Calculated properties

Task: estimate the r2SCAN meta-GGA result for the yttrium iridium germanide Y$_{3}$IrGe$_{3}$ [C2/m].
Answer: Y-4d N(E$_{F}$) per eV per Y atom 0.70, Ir-5d N(E$_{F}$) per eV per Ir atom 0.50, Ge-4s N(E$_{F}$) per eV per Ge atom 0.016 and Ge-4p N(E$_{F}$) per eV per Ge atom 0.26

Q: What does r2SCAN+rVV10 give for NaHgReO4 [Cmcm]?
A: The c-axis electron effective mass is 2.4 m₀, the electron mass parallel to the a-axis is 2.5 m₀ and the electron effective mass along the b axis is 3.3 m₀.

Q: What does GW (G0W0 from r2SCAN) give for SrSF [Cmce]?
A: The calculated band gap E$_{g}$ is 3.88 eV.

Task: estimate the r2SCAN+U result for UNa₃I₂Br₆ [C2/m].
Answer: calculated band gap E$_{g}$ 0.79 eV

Task: estimate the r2SCAN meta-GGA result for BaAu$_{2}$ZnGa intermetallic [I$\bar{4}$m2].
Answer: Ga 4s PDOS per atom integrated over occupied states 1.6, gallium 4s band centre (filled states only, Fermi level at zero) -6.11 eV, Ga 4p PDOS per atom integrated over occupied states 2.7 and gallium 4p band centre (filled states only, Fermi level at zero) -2.94 eV

Task: estimate the r2SCAN+rVV10 result for Ca8Sb5Te [I-4].
Answer: mean atomic volume 29.9 Å³ per atom

Q: What does r2SCAN meta-GGA give for the yttrium nickel gold boride YNi$_{3}$AuB [P6/mmm]?
A: The ε′(633 nm) is -5.5 and the ε$_{2}$ at 633 nm is 18.

Task: estimate the r2SCAN shifted to the HSE06 gap result for Cu4In3AlSe8 [P1].
Answer: refractive index in the long-wavelength limit 2.87, high-frequency dielectric constant 8.26, refractive index at 589 nm 3.11, birefringence in the long-wavelength limit 0.031, birefringence (λ = 589 nm) 0.068 and photon energy hν at the 1 per micron onset of direct absorption 1.12 eV

Task: estimate the r2SCAN meta-GGA result for LaRu$_{2}$SiP [I4mm].
Answer: Bader partial charge averaged over La sites 1.58 e, Bader partial charge averaged over Ru sites -0.62 e, Bader partial charge averaged over Si sites 0.31 e and Bader partial charge averaged over P sites -0.64 e

Task: estimate the r2SCAN+U result for ScWF6 [R-3].
Answer: electron effective mass in the ab plane 15 m₀ and c-axis electron effective mass 11 m₀

Task: estimate the r2SCAN+rVV10 result for KC$_{6}$OF$_{5}$·2H$_{2}$O [C2/c].
Answer: E$_{f}$ -1.06 eV per atom

Task: estimate the r2SCAN meta-GGA result for the strontium iron rhodium phosphide SrFeRhP$_{2}$ [I$\bar{4}$m2].
Answer: calculated band gap E$_{g}$ 0.00 eV